Computed values

Formula & Symmetry & Case & Method & Remark & Result \\
\hline
atomic H adsorbed on Ru(0001) precovered with 1.3 cod per nm² & - & 1.59 nm² cell, cod: 1,5-cyclooctadiene & optB88-vdW//rev-vdW-DF2 & the same calculation in rev-vdW-DF2 missed its lab check on clean surfaces; the clean surface's cell may differ in width & change in E$_{ads}$ with respect to the pristine surface (positive = less strongly bound) 0.00 eV \\
indium gallium oxide (amorphous, 1 In per 5 Ga) & - & O atom (bonded to 3 Ga at 1.83 to 2.02 Å), pristine, quenched model 8 & r2SCAN with semicore states & such values missed their lab check; a learned potential made the glass & C_Q(¹⁷O) 5.30 MHz \\
otherwise uncovered (110) surface of InSb & - & reaction CH3* + H* → CH4(g) (recombinative desorption) at two bonded surface atoms (In-CH3 and Sb-H), 1.80 nm² surface cell & transition-state theory on rev-vdW-DF2//r2SCAN+rVV10 & r2SCAN+rVV10 missed its lab check on barriers & log k (base 10, s⁻¹), 300 °C 2.3; log k (base 10, s⁻¹), 400 °C 3.8; log k (base 10, s⁻¹), 500 °C 5.0 \\
monoclinic HfO2 & P21/c & Rh on Hf's site, charge +2, spin 3/2, about C1 symmetry, nucleus: O with 3 Hf at 2.05 to 2.12 Å, 5.18 Å from the atom with the most spin & r2SCAN on HSE06 geometries & a lower, rearranged state exists & integrated spin magnetization in the atom's Voronoi volume 0.103 electrons \\